Relaxed structures from a DFT study of P on As's site at the Ga core of the 30° Shockley partial in GaAs (F-43m)

They can include metastable forms and reference structures, such as a clean host or a free molecule. Learned potentials proposed many of the starting structures, and made any amorphous part.

The defect in the dipole's cell (As287Ga288P, charge +1, net moment 1 μB), relaxed in r2SCAN:
576
Lattice="21.4436 -19.6645 0.9696 20.3312 19.6645 -0.8532 0 0 16.0337" pbc="T T T"
As 12.495 9.404 -0.36
Ga 28.723 10.224 -0.288
As 17.196 6.133 -0.183
Ga 19.516 6.942 -0.15
Ga 26.455 6.94 -0.202
As 19.489 9.395 -0.165
As 26.426 9.39 -0.209
Ga 14.83 10.211 -0.235
Ga 21.805 10.208 -0.158
As 14.856 12.674 -0.211
Ga 24.115 13.478 -0.152
As 21.915 2.851 -0.068
Ga 17.262 3.682 -0.116
Ga 24.217 3.673 -0.094
As 24.151 6.124 -0.149
As 21.805 12.662 -0.125
Ga 17.188 13.486 -0.136
As 17.251 15.943 -0.054
As 24.137 15.931 -0.079
Ga 19.584 16.777 -0.024
As 12.971 -0.457 0.142
Ga 15.216 0.413 0.054
Ga 22.03 0.4 0.052
Ga 26.869 -2.861 0.245
Ga 12.989 -2.918 0.287
As 29.295 -6.939 0.404
As 31.638 -3.589 0.398
Ga 10.731 -6.304 0.468
Ga 31.622 -6.078 0.498
As 10.758 -3.896 0.475
As 8.393 -7.008 0.594
Ga 6.1 -2.902 0.718
Ga 33.99 -2.831 0.847
As 6.139 -0.428 0.857
Ga 3.901 0.442 0.963
As 41.223 -0.423 1.094
As 34.202 -0.37 1.241
Ga 38.937 0.416 1.15
As 4.219 2.884 1.201
Ga 6.581 3.685 1.266
As 6.636 6.142 1.369
Ga 34.455 3.751 1.499
As 34.522 6.19 1.53
Ga 8.982 6.925 1.558
Ga 11.328 10.246 1.618
As 11.428 2.808 1.683
P 32.21 3.031 1.694
As 13.69 6.129 1.722
Ga 29.908 7.002 1.67
As 29.893 9.438 1.694
As 9.582 -0.622 1.762
Ga 13.744 3.673 1.799
As 27.622 6.141 1.793
Ga 16.018 6.944 1.806
As 16.001 9.401 1.783
As 22.961 9.39 1.842
Ga 18.326 10.212 1.837
Ga 25.269 10.203 1.804
As 25.263 12.653 1.833
As 18.435 2.857 1.912
As 25.379 2.856 1.916
Ga 20.746 3.672 1.923
Ga 27.667 3.688 1.85
As 20.68 6.124 1.863
Ga 22.99 6.938 1.855
As 18.34 12.669 1.871
Ga 20.66 13.487 1.89
As 30.09 -0.393 2.027
Ga 25.522 0.406 2.02
As 20.709 15.943 1.972
Ga 23.026 16.774 1.955
As 16.28 -0.415 2.115
As 23.224 -0.421 2.055
Ga 11.766 0.394 2.075
Ga 18.578 0.409 2.072
As 18.732 -16.786 2.2
Ga 21.046 -15.954 2.17
As 21.109 -13.499 2.248
As 21.047 -3.686 2.193
Ga 16.412 -2.868 2.217
Ga 23.359 -2.871 2.197
Ga 32.22 0.735 2.165
Ga 16.501 -12.671 2.306
Ga 23.43 -12.682 2.26
As 16.501 -10.221 2.332
As 23.453 -10.225 2.289
Ga 18.812 -9.406 2.289
Ga 25.779 -9.412 2.334
As 18.791 -6.953 2.273
As 25.774 -6.952 2.309
Ga 21.103 -6.138 2.258
As 14.119 -3.704 2.306
As 28.068 -3.668 2.293
Ga 30.399 -2.835 2.345
Ga 14.158 -6.157 2.351
Ga 28.101 -6.133 2.382
Ga 9.557 -3.01 2.406
As 30.449 -10.262 2.486
Ga 11.877 -9.437 2.464
As 11.863 -6.996 2.494
As 32.793 -6.941 2.537
Ga 7.234 -6.202 2.613
As 7.251 -3.758 2.668
Ga 7.493 0.413 2.744
Ga 35.135 -6.159 2.75
As 35.189 -3.696 2.829
Ga 37.546 -2.894 2.928
As 2.831 -0.425 2.973
Ga 0.548 0.421 3.031
As 37.783 -0.437 3.135
Ga 35.518 0.402 3.208
As 7.796 2.826 3.259
As 35.613 2.874 3.442
Ga 10.171 3.584 3.609
Ga 31.085 3.839 3.636
As 10.164 6.069 3.595
Ga 33.382 6.997 3.554
As 31.057 6.254 3.67
Ga 12.493 6.927 3.701
As 12.495 9.402 3.651
Ga 28.736 10.225 3.718
As 14.929 2.853 3.847
As 28.839 2.88 3.843
As 17.19 6.125 3.827
Ga 26.46 6.953 3.802
As 19.49 9.394 3.843
As 26.432 9.401 3.798
Ga 14.826 10.218 3.775
As 14.846 12.683 3.801
As 21.918 2.854 3.938
Ga 17.255 3.671 3.897
Ga 24.217 3.675 3.914
As 24.158 6.127 3.857
Ga 19.512 6.939 3.86
Ga 21.807 10.21 3.851
As 21.817 12.667 3.882
Ga 17.179 13.486 3.877
Ga 24.13 13.487 3.856
As 24.181 15.945 3.927
Ga 22.063 0.404 4.048
Ga 28.898 0.417 4.011
As 17.233 15.944 3.966
Ga 19.562 16.774 3.989
As 19.77 -0.418 4.067
As 26.631 -0.424 4.068
Ga 15.059 0.409 4.088
As 22.183 -16.782 4.169
Ga 17.586 -15.953 4.217
Ga 24.513 -15.953 4.182
As 17.58 -3.69 4.218
As 24.536 -3.691 4.225
Ga 19.881 -2.869 4.187
As 12.734 -0.436 4.198
As 17.641 -13.499 4.294
As 24.584 -13.498 4.267
Ga 19.954 -12.679 4.26
Ga 26.916 -12.688 4.332
As 19.967 -10.224 4.29
Ga 15.352 -9.41 4.348
Ga 22.285 -9.409 4.289
As 15.33 -6.963 4.339
As 22.269 -6.955 4.272
Ga 17.634 -6.141 4.279
Ga 24.589 -6.145 4.298
Ga 12.942 -2.885 4.299
Ga 26.854 -2.87 4.262
As 13.051 -10.236 4.435
As 26.95 -10.226 4.353
As 29.296 -6.941 4.414
As 31.655 -3.607 4.416
Ga 29.284 -9.415 4.462
Ga 10.672 -6.141 4.486
Ga 31.628 -6.094 4.508
As 10.638 -3.662 4.499
As 8.385 -6.993 4.603
Ga 6.17 -2.904 4.72
Ga 34.024 -2.874 4.835
As 6.414 -0.44 4.816
Ga 4.088 0.416 4.935
Ga 32.206 0.666 5.048
As 41.146 -0.425 5.122
As 34.342 -0.434 5.202
Ga 38.861 0.42 5.19
As 4.248 2.872 5.2
Ga 6.597 3.675 5.26
As 6.646 6.136 5.365
Ga 34.525 3.762 5.476
As 34.534 6.199 5.538
As 32.22 3.015 5.621
Ga 8.987 6.925 5.559
Ga 11.328 10.247 5.628
As 11.387 2.784 5.715
As 13.678 6.112 5.736
Ga 29.903 6.998 5.705
As 29.893 9.435 5.709
Ga 13.725 3.648 5.817
Ga 27.667 3.697 5.839
As 27.615 6.146 5.802
Ga 16.01 6.935 5.815
As 15.998 9.395 5.789
Ga 18.325 10.207 5.844
Ga 25.268 10.198 5.815
As 25.258 12.647 5.848
As 18.44 2.857 5.919
As 25.378 2.857 5.923
Ga 20.75 3.672 5.931
As 20.682 6.123 5.87
Ga 22.992 6.936 5.861
As 22.96 9.387 5.851
As 18.342 12.664 5.875
Ga 20.663 13.486 5.893
Ga 23.033 16.78 5.948
As 30.194 -0.375 5.98
Ga 18.596 0.408 6.045
As 20.716 15.942 5.969
As 16.305 -0.421 6.062
As 23.196 -0.423 6.081
Ga 25.482 0.405 6.058
As 18.71 -16.784 6.211
Ga 21.031 -15.953 6.181
As 21.043 -3.687 6.207
Ga 16.413 -2.873 6.21
Ga 23.353 -2.873 6.209
As 21.101 -13.499 6.258
Ga 16.507 -12.661 6.315
Ga 23.422 -12.677 6.27
As 16.505 -10.214 6.345
As 23.45 -10.222 6.298
Ga 18.814 -9.403 6.301
Ga 25.777 -9.41 6.345
As 18.789 -6.951 6.287
As 25.775 -6.951 6.318
Ga 14.163 -6.161 6.344
Ga 21.101 -6.139 6.271
As 14.121 -3.709 6.284
As 28.071 -3.666 6.3
Ga 30.401 -2.82 6.341
Ga 11.628 0.383 6.272
Ga 11.877 -9.442 6.439
As 11.866 -7.002 6.435
Ga 28.103 -6.131 6.391
As 30.45 -10.263 6.492
As 32.79 -6.941 6.552
Ga 7.229 -6.215 6.633
Ga 9.524 -3.009 6.624
As 7.226 -3.775 6.714
Ga 35.128 -6.149 6.77
As 35.17 -3.683 6.867
Ga 37.523 -2.88 6.946
As 2.866 -0.417 6.91
Ga 7.351 0.433 6.946
Ga 0.577 0.422 6.985
As 37.673 -0.415 7.175
As 9.517 -0.616 7.255
Ga 35.377 0.461 7.312
As 7.758 2.852 7.287
As 35.592 2.909 7.477
Ga 10.149 3.602 7.632
As 10.155 6.081 7.607
Ga 33.375 7 7.566
Ga 31.067 3.741 7.692
As 31.071 6.187 7.678
Ga 12.489 6.93 7.71
As 12.495 9.404 7.659
Ga 28.725 10.219 7.728
As 17.197 6.133 7.835
Ga 26.455 6.941 7.818
As 26.427 9.389 7.809
Ga 14.828 10.215 7.781
As 14.854 12.678 7.805
As 14.951 2.852 7.854
As 21.917 2.851 7.949
As 28.805 2.889 7.85
Ga 17.264 3.682 7.902
Ga 24.219 3.672 7.925
As 24.152 6.123 7.868
Ga 19.517 6.941 7.868
As 19.489 9.395 7.853
Ga 21.805 10.207 7.86
As 21.805 12.662 7.892
Ga 17.186 13.488 7.879
Ga 24.115 13.477 7.865
As 24.137 15.931 7.938
As 26.69 -0.414 8.048
Ga 28.978 0.449 7.96
As 17.247 15.946 7.961
Ga 19.58 16.778 7.99
As 19.727 -0.416 8.085
Ga 15.218 0.413 8.072
Ga 22.028 0.4 8.069
As 22.189 -16.783 8.166
Ga 17.579 -15.953 8.239
Ga 24.52 -15.956 8.179
As 17.564 -3.685 8.229
As 24.54 -3.687 8.231
Ga 19.868 -2.867 8.197
As 12.972 -0.457 8.16
As 17.638 -13.498 8.306
As 24.586 -13.501 8.267
Ga 19.951 -12.68 8.272
Ga 26.922 -12.698 8.334
As 19.969 -10.225 8.3
Ga 22.286 -9.409 8.3
As 22.272 -6.955 8.28
Ga 17.622 -6.138 8.29
Ga 24.592 -6.143 8.306
Ga 12.99 -2.918 8.304
Ga 26.857 -2.864 8.266
As 13.03 -10.218 8.444
As 26.95 -10.234 8.359
Ga 15.34 -9.408 8.358
As 15.314 -6.958 8.351
As 29.293 -6.943 8.423
As 31.642 -3.595 8.426
Ga 29.283 -9.418 8.47
Ga 10.731 -6.305 8.485
Ga 31.621 -6.08 8.518
As 10.759 -3.897 8.492
As 8.395 -7.012 8.61
Ga 6.101 -2.903 8.736
Ga 33.998 -2.811 8.871
As 6.139 -0.429 8.874
Ga 3.9 0.442 8.979
As 41.206 -0.421 9.102
Ga 38.914 0.417 9.159
As 4.217 2.884 9.218
As 34.15 -0.366 9.279
Ga 6.58 3.685 9.283
As 6.636 6.142 9.386
Ga 34.485 3.758 9.522
As 34.528 6.196 9.55
Ga 8.981 6.926 9.575
Ga 11.328 10.248 9.637
As 11.428 2.808 9.7
As 32.189 2.997 9.698
As 13.69 6.129 9.74
Ga 29.907 6.997 9.695
As 29.894 9.434 9.711
As 9.582 -0.623 9.78
Ga 13.745 3.673 9.816
As 27.622 6.137 9.812
Ga 16.018 6.946 9.822
As 16 9.403 9.799
Ga 25.271 10.202 9.823
As 18.438 2.857 9.931
As 25.382 2.855 9.935
Ga 20.751 3.671 9.943
Ga 27.674 3.684 9.882
As 20.682 6.123 9.881
Ga 22.993 6.936 9.874
As 22.963 9.389 9.86
Ga 18.326 10.214 9.853
As 18.338 12.671 9.886
As 25.264 12.652 9.851
Ga 20.659 13.488 9.906
As 30.044 -0.412 9.996
Ga 25.515 0.403 10.042
As 20.707 15.944 9.987
Ga 23.024 16.775 9.97
As 16.283 -0.415 10.133
As 23.219 -0.422 10.074
Ga 11.767 0.394 10.093
Ga 18.582 0.409 10.091
As 18.724 -16.787 10.218
Ga 21.04 -15.956 10.186
As 21.044 -3.686 10.21
Ga 16.413 -2.867 10.235
Ga 23.355 -2.873 10.215
As 21.105 -13.502 10.265
Ga 16.501 -12.664 10.326
Ga 23.426 -12.685 10.276
As 16.504 -10.216 10.349
As 23.449 -10.229 10.306
Ga 18.813 -9.403 10.306
As 18.791 -6.952 10.29
As 25.767 -6.96 10.326
Ga 21.103 -6.138 10.276
As 14.119 -3.704 10.323
As 28.05 -3.684 10.31
Ga 30.369 -2.83 10.349
Ga 25.774 -9.418 10.351
Ga 14.158 -6.157 10.368
Ga 28.091 -6.141 10.399
Ga 9.557 -3.011 10.423
Ga 32.17 0.658 10.393
As 30.449 -10.262 10.503
Ga 11.878 -9.439 10.482
As 11.864 -6.997 10.511
As 32.793 -6.939 10.556
Ga 7.236 -6.206 10.631
As 7.252 -3.761 10.685
Ga 35.134 -6.154 10.769
Ga 7.492 0.413 10.761
As 35.19 -3.694 10.851
Ga 37.546 -2.89 10.945
As 2.825 -0.424 10.985
Ga 0.54 0.422 11.04
As 37.785 -0.436 11.151
Ga 35.508 0.374 11.24
As 7.795 2.826 11.275
As 35.615 2.86 11.47
Ga 10.17 3.584 11.626
As 10.164 6.07 11.612
Ga 33.381 6.996 11.576
Ga 31.082 3.848 11.723
As 31.054 6.26 11.7
Ga 12.493 6.928 11.718
As 12.494 9.404 11.668
Ga 28.739 10.218 11.739
As 17.191 6.126 11.843
Ga 26.465 6.949 11.823
As 26.434 9.399 11.817
Ga 14.826 10.218 11.792
As 14.846 12.683 11.818
As 14.929 2.853 11.863
As 28.844 2.861 11.869
Ga 17.255 3.672 11.913
Ga 24.227 3.672 11.937
As 24.162 6.124 11.876
Ga 19.512 6.939 11.876
As 19.49 9.395 11.859
Ga 21.807 10.211 11.867
As 21.816 12.668 11.898
Ga 17.179 13.487 11.894
Ga 24.13 13.487 11.872
As 24.18 15.946 11.943
Ga 28.912 0.383 12.019
As 21.925 2.853 11.959
As 17.233 15.944 11.982
Ga 19.562 16.775 12.005
As 19.775 -0.417 12.088
As 26.631 -0.425 12.087
Ga 15.06 0.409 12.105
Ga 22.07 0.404 12.072
As 22.178 -16.782 12.185
Ga 17.578 -15.958 12.241
Ga 24.51 -15.953 12.198
As 17.581 -3.689 12.236
As 24.531 -3.694 12.242
Ga 19.883 -2.868 12.206
As 12.735 -0.436 12.215
As 17.64 -13.501 12.311
As 24.583 -13.499 12.284
Ga 19.952 -12.681 12.278
Ga 26.916 -12.687 12.349
As 19.966 -10.225 12.307
Ga 22.283 -9.411 12.306
As 22.267 -6.956 12.289
Ga 17.634 -6.14 12.297
Ga 24.587 -6.147 12.315
Ga 12.942 -2.885 12.316
Ga 26.847 -2.87 12.277
As 26.95 -10.226 12.369
Ga 15.352 -9.408 12.366
As 15.33 -6.961 12.356
As 29.298 -6.938 12.429
As 31.659 -3.588 12.422
As 13.052 -10.236 12.453
Ga 29.284 -9.412 12.479
Ga 10.672 -6.142 12.503
Ga 31.627 -6.073 12.521
As 10.638 -3.663 12.516
As 8.387 -6.998 12.621
Ga 6.169 -2.904 12.736
As 6.411 -0.44 12.831
Ga 34.039 -2.851 12.86
Ga 4.085 0.416 12.95
Ga 32.257 0.654 12.888
As 41.153 -0.424 13.137
Ga 38.87 0.42 13.204
As 4.247 2.872 13.215
As 34.381 -0.433 13.268
Ga 6.596 3.675 13.276
As 6.646 6.137 13.382
Ga 34.512 3.76 13.493
As 34.537 6.198 13.557
Ga 8.987 6.927 13.576
Ga 11.328 10.252 13.644
As 11.386 2.784 13.731
As 32.234 2.974 13.676
Ga 29.908 6.995 13.734
As 29.895 9.433 13.736
Ga 13.724 3.648 13.833
As 13.678 6.112 13.752
As 27.621 6.14 13.823
Ga 16.009 6.935 13.831
As 15.998 9.394 13.805
Ga 25.268 10.198 13.831
As 18.441 2.857 13.935
Ga 20.75 3.672 13.948
Ga 27.685 3.687 13.858
As 20.682 6.124 13.887
Ga 22.993 6.936 13.877
As 22.96 9.388 13.867
Ga 18.325 10.207 13.86
As 25.257 12.647 13.864
As 18.342 12.664 13.891
Ga 20.663 13.486 13.91
As 30.253 -0.352 13.985
As 25.39 2.856 13.95
As 20.716 15.943 13.986
Ga 23.033 16.78 13.965
As 16.305 -0.421 14.079
As 23.21 -0.421 14.106
Ga 18.597 0.408 14.062
Ga 25.502 0.405 14.083
As 18.709 -16.783 14.234
Ga 21.029 -15.953 14.201
As 21.045 -3.685 14.226
Ga 16.413 -2.873 14.228
Ga 23.356 -2.872 14.228
As 21.102 -13.498 14.275
Ga 16.507 -12.66 14.33
Ga 23.423 -12.676 14.287
As 23.451 -10.221 14.314
Ga 18.816 -9.401 14.318
As 18.791 -6.95 14.305
As 25.776 -6.949 14.334
Ga 21.103 -6.138 14.288
As 14.121 -3.709 14.301
As 28.076 -3.663 14.311
Ga 30.397 -2.788 14.338
Ga 11.627 0.383 14.288
As 16.507 -10.213 14.362
Ga 25.778 -9.409 14.361
Ga 14.163 -6.161 14.362
Ga 28.104 -6.127 14.404
As 30.451 -10.261 14.509
Ga 11.878 -9.441 14.456
As 11.866 -7.002 14.452
As 32.79 -6.934 14.565
Ga 7.228 -6.215 14.649
Ga 9.524 -3.009 14.64
As 7.225 -3.775 14.73
Ga 35.13 -6.151 14.789
As 35.177 -3.689 14.885
As 2.868 -0.417 14.928
Ga 37.529 -2.879 14.966
Ga 0.58 0.423 15.002
Ga 7.349 0.433 14.961
As 37.717 -0.418 15.205
As 9.516 -0.616 15.27
Ga 35.436 0.46 15.303
As 7.757 2.852 15.303
As 35.59 2.91 15.496
Ga 10.148 3.602 15.648
As 10.155 6.081 15.623
Ga 33.375 7.004 15.579
Ga 31.119 3.716 15.741
As 31.082 6.172 15.707
Ga 12.489 6.93 15.726
As 14.95 2.852 15.87
As 28.838 2.891 15.88
Ga 29.029 0.454 15.957
As 19.729 -0.415 16.103
As 26.729 -0.41 16.077
As 22.191 -16.782 16.183
Ga 24.522 -15.955 16.196
As 17.564 -3.684 16.246
As 24.549 -3.682 16.249
Ga 19.869 -2.866 16.215
Ga 17.576 -15.951 16.262
As 17.641 -13.496 16.322
As 24.588 -13.5 16.283
Ga 19.954 -12.678 16.289
As 19.971 -10.223 16.317
Ga 22.288 -9.407 16.317
As 22.276 -6.952 16.298
Ga 17.622 -6.137 16.307
Ga 24.596 -6.138 16.322
Ga 26.923 -12.697 16.351
As 26.952 -10.232 16.375
Ga 15.341 -9.408 16.375
As 15.315 -6.957 16.368
As 13.031 -10.215 16.461
Ga 29.284 -9.415 16.486
